Computed values

Task: estimate the r2SCAN result for CuEuFTe [#129].
Answer: distance to the convex hull 37 meV per atom, cohesive energy (E_coh) 4.36 eV/atom, theoretical density 7.43 g/cm3 and ΔEf with SOC -2.047 eV/atom

Q: What does r²SCAN and r²SCAN+rVV10 give for As2BaMgSr [#36]?
A: The maximum polar-mode LO frequency ωLO is 294 1/cm.

Q: What does r2SCAN give for AsCdP [#24]?
A: The mean Cd on-site force constant is 74 N/m, the mean As on-site force constant is 159 N/m and the mean P on-site force constant is 167 N/m.

Q: What does r²SCAN and r²SCAN+rVV10 give for Mo2Se3S [P-6m2]?
A: The high-frequency dielectric constant is 12.7, the ionic dielectric constant is 0.26, the refractive index is 3.56, the birefringence Δn is 1.409, the below-gap reflectance is 0.316 and the αel is 22.8 Å³ per formula unit.

Task: estimate the r²SCAN+U and HSE06 result for Li3MnO4 [#31].
Answer: elastic stiffness C44 34.5 GPa, elastic stiffness C55 40.2 GPa and elastic stiffness C66 34.4 GPa

Task: estimate the HSE06 + SOC result for electrons in Ag3SbSe4 [I-42m].
Answer: Seebeck coefficient α for a doping density of 1e+18/cm³ at 600 K -274 μV K⁻¹, Seebeck coefficient α for a doping density of 1e+19/cm³ at 600 K -124 μV K⁻¹ and Seebeck coefficient α for a doping density of 1e+20/cm³ at 600 K -79 μV K⁻¹

Q: What does r2SCAN give for orthorhombic PRuZr?
A: The per-axis rms displacement of Zr atoms from equilibrium at 298 K is 0.063 Å, the per-axis rms displacement of Ru atoms from equilibrium at 298 K is 0.061 Å and the per-axis rms displacement of P atoms from equilibrium at 298 K is 0.065 Å.

Task: estimate the r2SCAN result for Li8GeO6 [P63cm] (remark: signs depend on the cell's orientation).
Answer: piezoelectric coefficient d15 -0.7 pC/N, piezoelectric coefficient d31 -0.3 pC/N and piezoelectric coefficient d33 -1.0 pC/N